Calculated properties

Within RPBE//rev-vdW-DF2, the reaction IrH(PF3)4* → IrH(PF3)3* + PF3* on Ir(111) precovered with 5.6 CO per nm² (1.61 nm² cell) (remark: no saddle was found on the path) is found to have a maximum energy along the proposed path relative to the separately adsorbed products of 3.37 eV and a maximum energy along the proposed reaction path, relative to the gas-phase reactant of 3.38 eV.

Si2H6* → 2 SiH3* on Si-precovered Mo(321) (5.4 Si/nm²) (A = 1.11 nm²) was studied in r²SCAN+rVV10//rev-vdW-DF2 (remark: the same calculation in rev-vdW-DF2 missed its lab check on clean surfaces' barriers; an adsorbed state may be short-lived; the barrier may be far too high, as the top wasn't joined to the reactant; no saddle, as the path falls straight to the products; further bonds break past the saddle), where its maximum energy along the proposed path relative to the separately adsorbed products equals 1.92 eV.

the dissociation of adsorbed Si3H8 into adsorbed SiH3SiH2SiH2 and H on the I-covered, Si-terminated Mo3Si(110) surface (5.9 I nm⁻²) (A = 1.35 nm²) was studied in optB88-vdW//rev-vdW-DF2 (remark: the same calculation in rev-vdW-DF2 missed its lab check on clean surfaces' barriers; the barrier may be far too high, as the top wasn't joined to the reactant; getting through the layer probably has a higher barrier; no saddle, as the path falls straight to the products), where its maximum energy along the proposed path relative to the separately adsorbed products equals 0.51 eV and its maximum energy along the proposed reaction path, relative to the gas-phase reactant equals 0.57 eV.

the dissociation of adsorbed SiH3CH3 into adsorbed SiH2CH3 and H on the I-covered, Si-terminated TaSi2(10-12) surface (6.5 I nm⁻²) (A = 1.53 nm²) was studied in r²SCAN+rVV10//rev-vdW-DF2 (remark: the same calculation in rev-vdW-DF2 missed its lab check on clean surfaces' barriers; an adsorbed state may be short-lived; the surface itself rearranges; the barrier may be far too high, as the path may not begin at the reactant's lowest pose; the layer rearranges into a higher form than its reference, and a lower one may exist; the search may have missed a lower arrangement of the layer; the barrier may be far too high, as the top wasn't joined to the reactant; getting through the layer probably has a higher barrier; no saddle, as the path falls straight to the products), where its maximum energy along the proposed path relative to the separately adsorbed products equals 0.70 eV.

the reaction SiH2Cl2* → SiHCl2* + H* on Ru/Si-terminated CsCl-type RuSi(110) precovered with 12.3 O per nm² (A = 0.97 nm²) was studied in optB88-vdW//rev-vdW-DF2 (remark: the same calculation in rev-vdW-DF2 missed its lab check on clean surfaces' barriers; the surface itself rearranges; the layer rearranges into a lower form than its reference; an adsorbed state may be short-lived; the layer has a lower arrangement that the search missed; the search may have missed a lower arrangement of the layer; may include a further rebuilding of the surface; no saddle, and the path may rise further), where its maximum energy along the proposed path relative to the separately adsorbed products equals 0.35 eV.

Within RPBE//rev-vdW-DF2, the reaction O2* → 2 O* on Ru(10-15) precovered with 2.2 tmm per nm² (1.35 nm² cell, tmm: trimethylenemethane) (remark: the layer rearranges into a lower form than its reference; counts from the reactant's rearranged layer; the search may have missed a lower arrangement of the layer; no saddle was found on the path) is found to have a maximum energy along the proposed path relative to the separately adsorbed products of 3.42 eV.